compound & functional & remark & energy at the lower step edge relative to the terrace [eV] \\
\hline
Rh adatom at a close-packed step edge on Rh(100) & RPBE & - & -0.336 \\
isolated Au adatom on Ni(111) at an A step (square microfacet) & RPBE & - & -0.533 \\
a single Cu adatom at a close-packed step, with Al in every second site of its edge, of Cu(100) & RPBE & the added element's arrangement is assumed & -0.300 \\
single Cu adatom at a B step (with a triangular microfacet) of fcc Co(111) & RPBE & - & -0.374 \\
single Ir adatom at an Bi-substituted B-type step of Ir(111), with every second edge atom replaced by Bi & RPBE & the adatom is metastable, as it's lower once it enters or rearranges the surface; the added element's arrangement is assumed & -0.733 \\
isolated Ta adatom on Ru(0001) at an A step (square microfacet) & r2SCAN+rVV10 & the slab's magnetism may be an artefact & -1.304 \\
isolated Al adatom at an Si-alloyed A-type step edge on Al(111) (Si in alternate edge sites) & PBEsol & the adatom is metastable, as it's lower once it enters or rearranges the surface; the added element's arrangement is assumed & -0.648 \\
lone Cu adatom on stepped Pt(111) at the B step (triangular microfacet) & RPBE & the program warned about an electronic state & -0.462 \\
single Ta adatom at a close-packed step of W(110) & PBEsol & - & -0.836 \\
single Al adatom at a close-packed step of Mo(110) & RPBE & - & -0.752 \\
Au monomer at an A step, the kind with square microfacets, on Au(111) & RPBE & - & -0.517 \\
single Rh adatom at a close-packed step of Ta(110) & r2SCAN+rVV10 & the program warned about an electronic state; the slab's magnetism may be an artefact & -0.613 \\